Computed values

When the H–Si complex (H_{i}–Si_{N}) in beta-Si3N4 (on the N site with 3 Si neighbours at a mean 1.74 Å, net spin 1 μB at charge -1 and 0 μB at charge -2, in a metastable form at charge -1) is calculated with DD-r²SCAN (remark: one charge is never the lowest (negative U); the pair isn't bound at some charges), the (-/2-) charge transition level above the VBM is 4.07 eV and the (-/2-) charge transition level below the CBM is 2.88 eV.
We ran HSE06 hybrid DFT on a substitutional Sc impurity at the Zn site (Sc_{Zn}) in zinc telluride (ZnTe) (net spin 0 μB at charge +1 and 1 μB at charge 0) (remark: such energies were too low in their lab check) and found that its vertical photoluminescence energy for electron capture at charge +1 is 0.38 eV, its vertical defect-to-conduction-band transition energy, initial charge 0 is 0.73 eV, its vertical emission energy for radiative hole capture at charge state 0 is 1.51 eV and its vertical valence-band-to-defect transition energy, initial charge +1 is 1.86 eV.
We ran PBEsol ΔSCF on r²SCAN+rVV10 geometries on a C atom (bonded to 3 H and O) of intact adsorbed OCH3 on clean (111) surface of copper (coverage 1.14 per nm²) and found that its C 1s BE (vs. E_F, one-point calibration to experiment) is 285.73 eV.
When a Si atom (bonded to 3 C and Cl) of intact adsorbed SiMe3Cl on clean (101) face of TiO2 in the anatase structure (coverage 0.86 per nm²) is calculated with r²SCAN+rVV10 (remark: at best metastable, as a reacted form is lower), the d_min(Si–C) is 1.85 Å, the d_max(Si–C) is 1.87 Å, the d_Si-Cl is 2.12 Å and the Δz above the uppermost heavy atom of the adsorbate-free surface is 2.9 Å.
When a shorted FeCAP made of (111)-oriented Pca21 ZrO2 and Ru(0001) electrodes (6 cation planes thick, hcp Ru strained to fit the film, abrupt single-domain model, polarization counted from cubic fluorite, with 1 O removed for each outermost cation at its top interface) is calculated with PBEsol on r²SCAN+rVV10 geometries (remark: not checked against measurements; such voltages were far off in lab checks, mostly with the wrong sign), the built-in potential at zero displacement field (top minus bottom electron barrier) is -0.30 V.
When the reaction Ni(acac)2(g) + SiH3CH3(g) → NiSi(s) + 2 Hacac(g) + 1/5 CH2CCHCCH(g) + 8/5 H2(g) (Hacac: acetylacetone (enol), acac: acetylacetonate) is calculated with ωB97M(2) with measured sublimation enthalpies and rev-vdW-DF2's formation energy of the solid (remark: the same calculation in ωB97M-V missed its lab check), the reaction enthalpy ΔH at T = 298 K is 0.44 eV.
We ran HISS on an O vacancy near the interface of SiO2 on Si0.75Ge0.25(001) strained to Si (5.7 Å into the amorphous SiO2 from interface 1, total charge +1, reaction: Si-H-Si → Si-Si + H on a nearby anion) (remark: one path at one site in one model; not checked against measurements) and found that its activation barrier in the forward direction is 2.76 eV.
We ran HISS on Pt on Si's site next to interstitial C in diamond cubic Si (Fd-3m) (net spin 0 μB at charge 0 and 1 μB at charge -1, in a metastable form at charge 0) (remark: the same atoms are lower as another defect; a lower electronic state was found; such values missed their lab check) and found that its vertical photoluminescence energy for electron capture at charge 0 is 0.45 eV, its vertical defect-to-conduction-band transition energy, initial charge -1 is 1.34 eV, its vertical emission energy for radiative hole capture at charge state -1 is 0.08 eV and its vertical valence-band-to-defect transition energy, initial charge 0 is 0.97 eV.